First-principles data

Formula; System; Functional; Remark; Vertical level above valence band of orthorhombic Hf0.5Zr0.5O2 (charge +1 to 0) [eV]; E_rel (q: +1 → 0, after the vertical transition) [eV]; Vertical level above valence band of orthorhombic Hf0.5Zr0.5O2 (charge 0 to +1) [eV]; E_rel (q: 0 → +1, after the vertical transition) [eV]; ΔQ between the relaxed geometries of charge states +1 and 0 [amu^½ Å]
O vacancy near the o-Hf₀.₅Zr₀.₅O₂(100)/a-SiO₂ interface; 3.0 Å from interface 1 on the o-Hf₀.₅Zr₀.₅O₂ side, site with 2 Hf and 2 Zr neighbours; HSE06; "one site in one model; this method missed its lab check"; 5.19; 1.06; 2.98; 1.16; 3.6